Formula	Case	Method	Remark	Mean Bader charge of the cations in cation layer 7 from the higher-vacuum-level face [e]	Mean Bader charge of the cations in cation layer 8 from the higher-vacuum-level face [e]
free-standing (110)-cut slab of CaF₂-type CeO2 (Fm-3m) containing 8 cation planes	HCl coverage of 2 per 42 Å² on each side	r2SCAN+rVV10	not checked against measurements; sensitive to the arrangement of H	2.38	2.35